1. hexagonal La2O3 (P-3m1), Hf on La's site next to a vacancy of O, charge 0, spin 1/2, on the O site with 4 La at a mean 2.39 Å, about Cs symmetry, nucleus: La with 7 O at 2.36 to 2.70 Å, 3.76 Å from the atom with the most spin: DD-PBE0 on HSE06 geometries (remark: hardly checked against measurements for such a metal; this charge is never the stable one; the orbital term is left out, and may be large; the isotropic part lacks core polarization) isotropic ¹³⁹La hyperfine coupling a 13.9 MHz, axial ¹³⁹La hyperfine coupling b (A∥ = a + 2b) 1.88 MHz